aqueous cleavage of the P-O bond of [PH(O)2-OCH2CH3]⁻ by OH⁻, 3 further explicit waters, etchant at 1 mol/L, associative path by ωB97M-V/SMD//B3LYP-D4 (remark: this method missed its lab check; in ωB97M-V/SMD it lies below a neighboring minimum, so is no barrier from that side; continuum solvation is poor at so high a charge) -> Gibbs free energy of the first transition state (P-O bond formation) relative to the separated reactants at 25 °C 115.1 kJ/mol, free-energy change from the separated reactants to the second transition state (P–O bond scission accompanied by hydrogen transfer) at 25 °C 114.2 kJ/mol